Simulation summary

| Formula | Space group | Case | Theory | Result |
|---|---|---|---|---|
| AgGaCl3Br | P1 | -1% uniaxial strain along [100] | r2SCAN meta-GGA | cell volume per atom 29.9 Å3/atom |
| Mg2Zn2S3Se | Pm | - | GGA-PBEsol | cell volume per atom 21.7 Å3/atom |
| tetragonal ordered In0.25Ga0.25Al0.5P | P-42m | +0.8% uniaxial strain along [001] | GGA-PBEsol | ΔE vs. the undeformed cell 0.325 meV per atom; uniaxial stress (tension positive) 0.616 GPa |
| tetragonal CrTa2 | P4/nmm | - | PET-OMat-S (machine-learned potential) | shear modulus (VRH average) 34.84 GPa; VRH-averaged elastic modulus E 98.72 GPa; stiffness matrix element C11 265.1 GPa; stiffness matrix element C12 174.7 GPa; stiffness matrix element C13 169.4 GPa; stiffness matrix element C33 230.2 GPa |